Calculated properties

r2SCAN+rVV10 predicts that an Al atom (in AlCl2; bonded to 2 Cl, and to 2 N of the surface) of the adsorbed product of the step N-H* + AlCl3 → N-AlCl2* + HCl on TiN(111), with a full layer of NH in the places of the next N (coverage 1.08 per nm²) (remark: an idealized termination; the product may have lower forms) has an Al-Cl bond length (min) of 2.17 Å, a d_max(Al–Cl) of 2.18 Å, a minimum Al–N bond distance to the substrate of 1.86 Å, a max. Al-N bond length (adsorbate-substrate) of 1.94 Å and a vertical distance above the highest heavy atom of the adsorbate-free surface of 1.4 Å.